{"compound": "a-SiO₂ with F coverage of 4.1 nm⁻²", "system": "C atom (bonded to H, C and N; one of 2 alike) of intact adsorbed imidazole, coverage 0.69 per nm²", "method": "HSE06 ΔSCF on r²SCAN+rVV10 geometries", "remark": "not checked against measurements; one small patch, and a learned potential made the glass; the surface is metastable, as it has a lower form", "core-level C 1s binding-energy shift (relative to C bonded to H, C and N in gaseous imidazole, 1.37 and 1.37 Å from its heavy neighbours) [eV]": 1.35}